DFT results

Calculations on a neutral Zn vacancy defect (Vac_Zn) (5-fold site) in AuY₂Zn₅ [P2₁/m] (32-atom cell, from the pure elements) with r2SCAN yield a defect formation enthalpy ΔH_f of 1.24 eV. Calculations on a neutral Pt vacancy defect (Vac_Pt) (14-fold site) in IrPt₄Sc₅ [P4/mmm] (40-atom cell, from the pure elements) with PBEsol yield a defect formation enthalpy ΔH_f of 2.39 eV. With PBEsol, we obtain for a neutral Ta vacancy defect (Vac_Ta) (next to 3 Al, 3 Fe, 9 Mn and 1 Ta) in AlFeMn₇Ta₃ [P3m1] (36-atom cell, from the pure elements) a defect formation enthalpy ΔH_f of 4.25 eV. Calculations on a neutral Cd-on-Mg antisite (Cd_Mg) in CdMgSe₄Zn₂ [P3m1] (32-atom cell, from the pure elements) with optB88-vdW (remark: doubtful: it includes the strain energy of another functional's geometry) yield a defect formation enthalpy ΔH_f of 1.62 eV. With OFR2, we obtain for a neutral Sr-on-Ta antisite in SrTaIr [P4/nmm] (24-atom cell, from the pure elements) (remark: doubtful: it includes the strain energy of another functional's geometry) a defect formation enthalpy ΔH_f of 2.00 eV. Calculations on a neutral Ni vacancy defect (Vac_Ni) in Al₃Mg₂Ni [P6₃/mmc] (36-atom cell, from the pure elements) with BEEF-vdW (remark: doubtful: it includes the strain energy of another functional's geometry) yield a defect formation enthalpy ΔH_f of 2.37 eV. Calculations on a neutral Au vacancy defect (Vac_Au) (9-fold site) in Au₃BaSi [I4mm] (25-atom cell, from the pure elements) with HSE06 (remark: doubtful: it includes the strain energy of another functional's geometry) yield a defect formation enthalpy ΔH_f of 0.60 eV. With optB86b-vdW, we obtain for a neutral Pd vacancy defect (Vac_Pd) (site 4 of 4) in BiHf₂Pd₉ [P4/mmm] (24-atom cell, from the pure elements) (remark: doubtful: it includes the strain energy of another functional's geometry) a defect formation enthalpy ΔH_f of 1.64 eV. Calculations on a neutral Ca vacancy (7-fold site) in Ca5Al4 [C2/m] (36-atom cell, Al-rich) with HSE06 (remark: doubtful: it includes the strain energy of another functional's geometry) yield a defect formation enthalpy ΔH_f of 2.19 eV. With r2SCAN, we obtain for a neutral Ru-on-Co antisite (Ru_Co) in CoGaRuTa [F4̄3m] (32-atom cell, from the pure elements) a defect formation enthalpy ΔH_f of -0.75 eV. With MACE-MPA-0 (machine-learned potential), we obtain for a neutral Sc interstitial in Ba2ScRuO6 [Fm-3m] (30-atom cell, from the pure elements) (remark: not the ground state) a defect formation enthalpy ΔH_f of -1.04 eV. Calculations on a neutral F interstitial in CsAgZrF6 [P312] (27-atom cell, from the pure elements) with r2SCAN yield a defect formation enthalpy ΔH_f of -1.42 eV. Calculations on a neutral Ti vacancy defect (Vac_Ti) (site 2 of 2) in BiN₂STi₄ [P6̄m2] (32-atom cell, from the pure elements) with PBEsol (remark: doubtful) yield a defect formation enthalpy ΔH_f of 2.02 eV. Calculations on a neutral In-on-Mg antisite (In_Mg) in In₃Mg₃NiRh₂ [P6̄2m] (27-atom cell, from the pure elements) with MACE-MPA-0 (machine-learned potential) yield a defect formation enthalpy ΔH_f of 0.25 eV. Calculations on a neutral Sc vacancy (6-fold site) in Sc2RhGeSi [C2/m] (30-atom cell, from the pure elements) with r2SCAN yield a defect formation enthalpy ΔH_f of 3.21 eV. With AM05, we obtain for a neutral La vacancy defect (Vac_La) in La₂MnNZn [P4/mmm] (30-atom cell, from the pure elements) (remark: doubtful: it includes the strain energy of another functional's geometry) a defect formation enthalpy ΔH_f of 3.81 eV. Calculations on a neutral Mo vacancy (site 1 of 2) in TaNbMo2S8 [Pmm2] (24-atom cell, from the pure elements) with PET-OMat-S (machine-learned potential) (remark: doubtful: it includes the strain energy of another functional's geometry) yield a defect formation enthalpy ΔH_f of 6.25 eV. With r2SCAN, we obtain for neutral interstitial H (Hᵢ) in hexagonal H₃LaO₃ (28-atom cell, from the pure elements) a defect formation enthalpy ΔH_f of 2.05 eV. Calculations on a neutral N vacancy defect (Vac_N) (4-fold site) in Hf₄N₅ [I4/m] (36-atom cell, N-rich) with r2SCAN (remark: doubtful) yield a defect formation enthalpy ΔH_f of 3.82 eV. Calculations on neutral interstitial Ag (Agᵢ) in AgCNO [Cmcm] (32-atom cell, from the pure elements) with rev-vdW-DF2 (remark: doubtful: it includes the strain energy of another functional's geometry) yield a defect formation enthalpy ΔH_f of 1.97 eV. Calculations on a neutral Ru vacancy in Y2RuPt3Ga4 [P-4m2] (40-atom cell, from the pure elements) with PET-OMat-S (machine-learned potential) yield a defect formation enthalpy ΔH_f of 0.39 eV. Calculations on a neutral Zn vacancy defect (Vac_Zn) in As₂Zn [I4₁22] (24-atom cell, As-rich) with r2SCAN yield a defect formation enthalpy ΔH_f of 1.74 eV. Calculations on a neutral As vacancy defect (Vac_As) (site 2 of 4) in AlAs₂Ga₂Sb [Pm] (24-atom cell, from the pure elements) with SCAN+rVV10 (remark: doubtful: it includes the strain energy of another functional's geometry) yield a defect formation enthalpy ΔH_f of 3.82 eV. Calculations on a neutral Hf vacancy defect (Vac_Hf) in HfPTe [C2/m] (30-atom cell, from the pure elements) with HSE06 (remark: doubtful: it includes the strain energy of another functional's geometry) yield a defect formation enthalpy ΔH_f of 5.36 eV.